First-principles data

compound; case; functional; remark; mean bond length of Ti [Å]; effective coordination number of Ti; mean bond length of Er [Å]; effective coordination number of Er
Er-doped brookite TiO2 (2 Er on Ti sites and 1 oxygen vacancy per 16 f.u.); stress-free P1 structure, lowest-energy arrangement identified; r2SCAN+rVV10; "not checked against measurements; the brookite cell's phonons weren't tested"; 1.925; 5.3; 2.195; 5.8